DFT results

MACE-MPA-0 (machine-learned potential) predicts that BaHfO<sub>8</sub>Sb<sub>2</sub> [C2/m] has a volume per atom of 18.2 Å^3/atom. r2SCAN predicts that CaF<sub>6</sub>LiLu [P3] (+0.8% uniaxial strain along [1-100]) has a volume per atom of 11.2 Å^3/atom. PET-MAD-S 1.6 (machine-learned potential) predicts that AsIn<sub>6</sub>P<sub>4</sub>Sb [P3m1] (-1% biaxial strain in the (0001) plane) has a volume per atom of 27.1 Å^3/atom. PBEsol predicts that HfO<sub>2</sub>Se<sub>2</sub>Zr [Pmm2] has a volume per atom of 19.5 Å^3/atom.